Calculated properties

compound	space group	system	functional	result
triclinic Y2Hg9Ge4F24	P-1	wavelength: 633, thickness: 10	r2SCAN+D4	minimum plasma energy over polarizations 0.00 eV; middle principal plasma frequency normalised by the highest 0.99; width of the transparency window above the lowest plasmon 3.66 eV; R at 633 nm 46 %; quasi-static Q_LSPR (−ε_1/ε_2) at 633 nm 1.47; L* 72
orthorhombic SmSbOSe2	Pnma	-	HSE06+D3	ΔE_f -1.79 eV/atom
rhombohedral Ba4O3	R-3m	(01-15) surface	r2SCAN+rVV10	surface energy σ 0.44 J/m^2
orthorhombic Cs3BiTe3	Pnma	-	r2SCAN+rVV10	ΔE_f -0.96 eV/atom
orthorhombic MgZn2O3	Imm2	(100) surface	r²SCAN	surface energy σ 1.28 J/m^2
trigonal Zr2NbBeB5	P3m1	-	r²SCAN	plasma energy ħω_p (r2SCAN) 3.40 eV; 300 K resistivity of 8-nm-wide square nanowires calculated with the r²SCAN functional 39.6 μΩ cm; phonon contribution to the resistivity at 77 K (Ziman formula, r2SCAN meta-GGA) 0.56 μΩ cm; r2SCAN Drude scattering time τ at 300 K 38.4 fs; temperature coefficient of resistivity (TCR) due to electron-phonon scattering at 300 K, calculated with r2SCAN 0.508 % per K; resistivity anisotropy ρ_max/ρ_min (r2SCAN) 1.17
rhombohedral Ba3LaSb3	R3c	-	r2SCAN+rVV10	density ρ 5.63 g/cm^3; formation energy with respect to competing phases -35 meV per atom; cohesive energy per atom 4.14 eV/atom
Ta8WRe3Au12	P4mm	-	r²SCAN	shear modulus 73 GPa; Young's modulus E 196 GPa
tetragonal CuFe4AlS8	P-4	-	r²SCAN	shear modulus 23 GPa; Young's modulus E 59 GPa
cubic Ge3N4 (germanium nitride)	I-43d	-	TASK	computed E_g,dir^TASK − E_g,fund^TASK 0.05 eV
trigonal Sc2Ge2SeS4	P-3m1	(0001) surface	r²SCAN	ionization energy 6.06 eV
trigonal ScTa2S6	P-31m	-	r2SCAN+rVV10	compression modulus 43 GPa
L12 Fe3Ga	-	-	PBEsol	phonon contribution to the resistivity at T = 300 K along the best-conducting axis 21.61 μΩ cm; average current spin polarisation with electron–phonon scattering alone 40 %; absolute value of the average spin polarisation of the phonon-limited current 40 %; phonon-limited current spin polarization P, maximized over direction 40 %
monoclinic KFeS2 (potassium dithioferrate)	C2/c	-	HSE06	computed energy band gap 2.24 eV
monoclinic Ho3Tm2S6	C2/m	-	r²SCAN	ΔE_f -2.35 eV/atom
Ba3CdTe5	P63/m	-	r2SCAN+rVV10 with independent particles and HSE06's gap, at long wavelengths	long-wavelength birefringence in the independent-particle approximation 0.090; index of refraction n(λ → ∞) at the independent-particle level 2.81